First-principles data

crystal, symmetry, system, method, remark, ΔE_sub [eV]
Ga2AlB3As6, P1, "Te substituting for As (site 5 of 6), 1 in 24", r2SCAN+D3(BJ)+SOC, doubtful: it includes the strain energy of another functional's geometry, 1.70
Co3PdNi4, "Pmm2, no. 25", "Mn_{Co} (next to 6 Co, 2 Ni and 4 Pd), site fraction 1/12", MACE-MPA-0 (machine-learned potential), -, -0.09
Pb7S5Se2, "C2/m, no. 12", "Sn_{Pb} (site 4 of 4), site fraction 1/21", PET-MAD-S 1.6 (machine-learned potential), -, 0.60
Mn2Ir2Co2GaSi, "P-4m2, no. 115", "Cu_{Ga}, site fraction 1/4", GGA-PBEsol, -, 1.19
Cs2BaCd2Se4, "C2/m, no. 12", "Cl_{Se} (3-fold site), site fraction 1/12", HSE, -, 0.40
YRuP, "P-62m, no. 189", "Ni_{Ru}, site fraction 1/9", r2SCAN+rVV10, -, 0.47
YCu4, "Fmmm, no. 69", "Sc_{Y}, site fraction 1/6", r²SCAN, -, 0.11
Ga2Al3P5, "C2, no. 5", "Cd_{Al} (site 2 of 2), site fraction 1/9", GGA-PBEsol, -, 2.00
Sr2MgIn7, P-4m2, "Sn substituting for In (site 2 of 5), 1 in 28", HSE, -, 0.32
chalcopyrite CuAlS2, I-42d, "Te substituting for Al, 1 in 8", PET-OMat-S (machine-learned potential), -, 4.34
L12 TiAl3, Pm-3m, "Re substituting for Al, 1 in 24", PET-OMAD-S (machine-learned potential), -, -0.15
Ga2Al3P4Sb, Imm2, "S substituting for P (site 3 of 4), 1 in 12", GGA-PBEsol, -, 0.27